[DFT (PBEsol)] hafnium vanadium nitride (Hf4VN4) (I4/m), (100) face, 3.4 Å thin film: surface energy σ = 2.2 J m⁻²
[DFT (r2SCAN)] Ti8In (I4/mmm), (100) surface, 8.9 Å film: surface energy σ = 2.3 J m⁻²
[r2SCAN+SOC] Sr2PdZn intermetallic (R3m), (11-20) face, 6.6 Å thin film (remark: doubtful: it includes the strain energy of another functional's geometry): surface energy σ = 0.7 J m⁻²
[DFT (r2SCAN)] Ba4Sr4Ca5 intermetallic (I4/m), (100) face, 7.4 Å thin film: surface energy σ = 0.4 J m⁻²
[vdW-DF-cx] LiBaBi intermetallic (P6_3/mmc), (11-20) face, 12.4 Å thin film: surface energy σ = 0.8 J m⁻²
[r2SCAN+SOC] HfIrAl2 intermetallic (Cmcm), (010) face, 9.6 Å thin film (remark: doubtful: it includes the strain energy of another functional's geometry): surface energy σ = 2.0 J m⁻²
[rSCAN] UN2 (Fm-3m), (111) surface, 12.1 Å film (remark: doubtful: it includes the strain energy of another functional's geometry): surface energy σ = 1.1 J m⁻²
[DFT (r2SCAN)] cobalt platinum nickel silicide (Co3Pt2NiSi3) (P3m1), (11-20) face, 5.7 Å thin film (remark: doubtful): surface energy σ = 1.8 J m⁻²
[SevenNet-0 (machine-learned potential)] TaNb2O6 (P42/mnm), (100) surface, 9.8 Å film: surface energy σ = 1.0 J m⁻²
[DFT (LDA)] MgGa2GeO6 (C2/c), (100) face, 8.3 Å thin film (remark: doubtful: it includes the strain energy of another functional's geometry): surface energy σ = 0.5 J m⁻²
[DFT (PBEsol)] titanium molybdenum silicide (TiMoSi) (P-62m), (10-10) face, 5.9 Å thin film: surface energy σ = 2.7 J m⁻²
[hybrid DFT (HSE06)] Ta2MoPd intermetallic (P4/mmm), (110) face, 11.4 Å thin film (remark: doubtful: it includes the strain energy of another functional's geometry): surface energy σ = 2.4 J m⁻²
[DFT (r2SCAN)] CdHgS2 (Pmc21), (010) surface, 14.3 Å film: surface energy σ = 0.2 J m⁻²
[hybrid DFT (HSE06)] Zr2Al3 intermetallic (P4/m), (110) face, 4.7 Å thin film (remark: doubtful: it includes the strain energy of another functional's geometry): surface energy σ = 2.2 J m⁻²
[DFT (LDA)] beryllium zinc sulfide (BeZnS2) (Pna2_1), (100) face, 6.2 Å thin film (remark: doubtful: it includes the strain energy of another functional's geometry): surface energy σ = 0.6 J m⁻²
[PET-MAD-S 1.6 (machine-learned potential)] MgCd2S2Te (P3m1), (11-20) face, 8.5 Å thin film: surface energy σ = 0.3 J m⁻²
[SevenNet-0 (machine-learned potential)] Pd5Sn (Cmmm), (100) surface, 8.0 Å film: surface energy σ = 1.3 J m⁻²
[PET-OMat-S (machine-learned potential)] titanium cobalt boride (Ti2Co6B) (Fm-3m), (111) face, 12.5 Å thin film: surface energy σ = 2.5 J m⁻²
[hybrid DFT (HSE06)] Ru5RhPt2 intermetallic (P3m1), (11-20) face, 5.4 Å thin film (remark: doubtful: it includes the strain energy of another functional's geometry): surface energy σ = 3.1 J m⁻²
[HSEsol] ordered In0.6Ga0.4P (Imm2), (010) face, 10.1 Å thin film (remark: doubtful: it includes the strain energy of another functional's geometry): surface energy σ = 0.8 J m⁻²
[r2SCAN+rVV10] gold aluminum sulfide (AuAlS2) (P2/c), (010) face, 10.6 Å thin film: surface energy σ = 0.5 J m⁻²
[DFT (r2SCAN)] Ta2Nb2Ru intermetallic (I4/mmm), (110) face, 6.8 Å thin film: surface energy σ = 2.6 J m⁻²
[DFT (PBEsol)] magnesium beryllium selenide (MgBeSe2) (I-42d), (110) face, 4.0 Å thin film: surface energy σ = 0.4 J m⁻²
[DFT (PBEsol)] TlO3Cl (R3m), (11-20) surface, 8.9 Å film: surface energy σ = 0.1 J m⁻²